Simulation summary

With r2SCAN+D3(BJ), we obtain for scheelite WSrO$_4$ a lowest optical-branch frequency at the BZ center (negative for an imaginary mode) of 74.59 cm^-1, a mean high-frequency relative permittivity of 3.375, an orientationally averaged refractive index in the long-wavelength limit of 1.837 and an optical birefringence (extraordinary minus ordinary) of 0.010. As measured, it has a refractive index of 1.8618 (at 589 nm, in the basal plane).
Calculations on AuLaS$_2$ in No. 166 with HSE12 yield a theoretical minimum direct band gap of 3.934 eV.
With DFT-r2SCAN, we obtain for Ti2Co in I4/mmm (at 2 GPa) an a-axis lattice constant of 2.990 Å, a unit-cell parameter c of 9.556 Å, a mass per unit volume of 6.011 g/cm3, an average nearest-neighbor distance of 2.582 Å, a shortest Co–X distance (X in the first shell) of 2.582 Å and a distance from Co to its farthest first-shell neighbor of 2.582 Å.
Calculations on GaAgZn$_2$Ba in No. 107 with DFT-HSE06 yield a DOS near E$_F$ (about ±0.4 eV) of 0.442 states/eV per atom, a highest zone-center phonon frequency of the computed cell of 178.5 cm^-1 and a ΔE$_{mix}$ vs. I4mm BaZn$_3$Ga and I4mm BaAg$_3$Ga of -5.286 meV/atom.